compound & symmetry & system & theory & energy relative to the ordered Fm-3m structure [meV atom⁻¹] \\
\hline
Sr2HfTiO6 & P4/mmm & P4/mmm configuration, 33% heteroatomic pairs & DFT (PBE) & 11.24 \\